the elementary step CH3CHC(O)CHCCHCHCH* + O* → CH3CHC(O)CHCCHCHC* + OH* on Ru(0001) was studied in rev-vdW-DF2 (remark: not checked against measurements), where its ΔrE for separately adsorbed species equals 0.40 eV.
Within DFT (PBEsol), the P_Hf defect in m-HfO2 (charge -1, P relaxed off the site) is found to have an on-site force constant of P along the softest direction of 20.6 eV/Å², an intermediate principal value of the onsite force-constant tensor Φii of the phosphorus atom of 25.1 eV/Å² and a maximum principal value of the onsite force-constant tensor Φii of the phosphorus atom of 27.8 eV/Å².
MoH2(cyclo[CCHCHCHCH])Cp adsorbed on Si-terminated Mo3Si(110) was studied in rev-vdW-DF2, where its longest C–C bond in the adsorbed species equals 1.49 Å and its longest intra-adsorbate Mo-H bond length equals 1.82 Å.
Zn adatom overlayer on Ni(111) (0.85 nm² cell) was studied in optB88-vdW//rev-vdW-DF2 (remark: not checked against measurements), where its adsorption energy per adsorbate averaged over the adlayer, 1.2 per square nanometre, negative if bound equals -1.49 eV, its adsorption energy per adsorbate averaged over the adlayer, 11.8 per square nanometre, negative if bound equals -1.60 eV, its adsorption energy per adsorbate averaged over the adlayer, 14.2 per square nanometre, negative if bound equals -1.61 eV, its adsorption energy per adsorbate averaged over the adlayer, 16.5 per square nanometre, negative if bound equals -1.56 eV and its adsorption energy per adsorbate averaged over the adlayer, 18.9 per square nanometre, negative if bound equals -1.53 eV.
a (001) superlattice of anatase TiO2 and GeO2 (3 and 1 cation planes in turn, stress-free, space group P-4m2, the ideal anatase cell's axes a ≤ b, single domain at 0 K and fixed strain) was studied in r2SCAN+rVV10 with PBEsol's Born charges and ε∞ (remark: this method missed its lab check), where its average static dielectric constant equals 28.2, its static k value (out of plane) equals 17.7, its static dielectric tensor component εaa equals 33.4, its static dielectric tensor component εbb equals 33.4 and its static εr along c equals 17.7.
A C atom (in C6H16N, which has no bond to the surface; bonded to 2 H, N and C; one of 3 alike) of reacted NEt3 (turned into C6H16N (with H from the slab, with no bond to the surface)) on TiN(111), with a full layer of O in the places of the next N, and H on one O in three (coverage 1.08 per nm²) was studied in r2SCAN ΔSCF on r2SCAN+rVV10 geometries (remark: not checked against measurements; an idealized termination; other products may be lower; the hole is probably overscreened in this small cell; a charge-transfer final state, so the main line may lie higher), where its core-level C 1s binding-energy shift (relative to C bonded to 2 H, N and C in gaseous NEt3, after adding the adsorbate-free surface's work function) equals 0.32 eV and its final-state (screening) part of the C 1s shift (relative to C bonded to 2 H, N and C in gaseous NEt3, after adding the adsorbate-free surface's work function) equals -1.46 eV.
The initial uptake of tricarbonyl(cycloheptatriene)molybdenum after the inhibitor bis(dimethylamino)dimethylsilane (100 Pa; a full layer wherever it stays) on uncovered W(110) vs. NH2/NH-terminated amorphous Si3N4 (4.3 and 4.3 per nm² respectively) (precursor at 10 Pa) was studied in transition-state theory on rev-vdW-DF2//r2SCAN+rVV10 (no better than guessing on published processes) (remark: this method missed its lab check on sticking probabilities; first steps on ideal surfaces, not a film's selectivity; one patch of a glass that a learned potential made; the slab has a lower form; this approach missed its lab check on selectivity; uptake on W(110) is rough), where its log10 of the ratio of the uptake rate on W(110) to that on Si3N4 at 150 °C equals -4.0, its log10 of the ratio of the uptake rate on W(110) to that on Si3N4 at 250 °C equals -3.9 and its log10 of the ratio of the uptake rate on W(110) to that on Si3N4 at 350 °C equals -3.8.
The Zn_Si-B_Si complex in Si (charge 0, spin 1/2, about Cs symmetry, nucleus: Si with 4 Si at 2.36 to 2.37 Å, 3.81 Å from the atom with the most spin, mean of 2 alike, the higher in isotropic coupling's size of 2 such) was studied in HSE06 hybrid DFT (remark: the ground state is unsure; probably depends on the cell's size; the isotropic part lacks core polarization), where its ²⁹Si HFC Axx (principal value of smallest magnitude) equals -4.56 MHz, its intermediate-magnitude principal value of the ²⁹Si hyperfine tensor equals -5.11 MHz and its ²⁹Si principal hyperfine coupling constant of largest magnitude equals -18.4 MHz.
Within B2GP-PLYP-D3(BJ)//ωB97X-D3(BJ), ReO3(OH) → ReO2(OH) + O (gas phase) (remark: not checked against measurements) is found to have a BDE(0 K) of 6.09 eV.
Within transition-state theory on r2SCAN+rVV10, the reaction O-WCl4* + SiH4 → O-WHCl3* + SiH3Cl (ligand swap with a co-reactant; following O-H* + WCl5 → O-WCl4* + HCl; the grafted W is bonded to one O and one OH of the surface) on OH-terminated α-cristobalite SiO2(101), 4.9 single SiOH/nm² (1.63 nm² cell) (remark: not checked against measurements) is found to have a log10(k/s⁻¹) from the adsorbed state at 300 °C of 4.7 and a log10(k/s⁻¹) from the adsorbed state at 400 °C of 5.8.
Within r2SCAN meta-GGA, a Zn atom (with a share of the trapped electrons; neighbours O at 1.98, 2.01 and 2.01 Å; nearest metal Zn at 2.45 Å; 2.57 Å from the defect) at interstitial H (charge -1; as a hydroxyl; nearest metals Zn at 2.3 Å, Zn at 2.5 Å, Zn at 2.6 Å, In at 2.7 Å and Zn at 3.0 Å) in amorphous indium zinc oxide with an atomic In:Zn ratio of 1:3 (remark: not checked against measurements; a learned potential made the glass; it may ionize in a larger cell; metals trap two of the electrons, and in HSE06 such forms are almost never as stable as charge +1; without the cell's charged background, about 0.2 eV higher per unit of positive charge; with the core hole its sign may differ) is found to have an initial-state Zn 1s core-level binding energy shift relative to the Zn average in the defect-free film of 0.34 eV and a Zn 1s binding energy shift in the initial-state approximation, relative to the same atom without the defect of 0.37 eV.
Within scalar-relativistic LDA, the Ne + P system (two neutral atoms in free space) (lowest electronic state found, relative to the separate atoms) (remark: not checked against measurements) is found to have an interaction energy ΔE_int at 1.4 Å of 5.950 eV, an interaction energy ΔE_int at 1.5 Å of 4.329 eV, an interaction energy ΔE_int at 1.6 Å of 3.286 eV, an interaction energy ΔE_int at 1.8 Å of 2.177 eV, an interaction energy ΔE_int at 2 Å of 1.172 eV and an interaction energy ΔE_int at 2.2 Å of 0.553 eV.